DFT results

At the r²SCAN level, O at the Ir Σ3 (111)[1-10] symmetric tilt GB (fcc) (X_Ir substitutional at the GB, distance to GB plane 3.4 Å, one X atom per 0.77 nm²) (remark: this method missed its lab check; the solute relaxes over 1 Å off that site) shows a segregation energy from substitutional solution in bulk iridium (negative when the solute is bound) of -0.19 eV.